Computed values

crystal & system & theory & Cl 3p contribution to the orbital occupied by the extra electron in the fragmented anion [%] & N 2p contribution to the orbital occupied by the extra electron in the fragmented anion [%] & Se 4p contribution to the orbital occupied by the extra electron in the fragmented anion [%] & r.m.s. radius of the captured electron's orbital in the anion after dissociation [Å] \\
\hline
gaseous SeCl(NMe2) & name: chloro(dimethylamido)selenium & ωB97M-V//ωB97X-D3(BJ) & 79 & 9 & 5 & 2.2 \\